Computed values

zinc-blende SiC, Si_i, total spin moment of 1 μB in the +3 charge state and 2 μB in the +2 charge state
functional: HSE
remark: the spin is unsure; depends on the cell's size; such energies were too low in their lab check
vertical emission energy for radiative capture of an electron by the defect in charge state +3: 0.38 eV
vertical electron photoionization energy of the defect in charge state +2: 0.63 eV
Eem for hole capture at q = +2 (vertical, if radiative): 1.59 eV
vertical optical ionization energy, hole to the valence band, initial charge state +3: 1.85 eV